DFT results

With DFT (r2SCAN), we obtain for B substituting for O in wurtzite BeO in P6_3mc (charge state -3) a d_B–Be (2 nearest Be) of 1.70 Å, a force constant k of the B–Be stretch (2 nearest Be atoms) of 13.4 eV/Å², a distance between B and its 3rd closest Be neighbor of 1.74 Å, a B–Be stretching force constant for the 3rd nearest Be atom of 11.8 eV/Å², a B–Be distance (4th nearest Be atom) of 1.74 Å and a bond-stretching force constant k between B and its 4th closest Be atom of 10.5 eV/Å².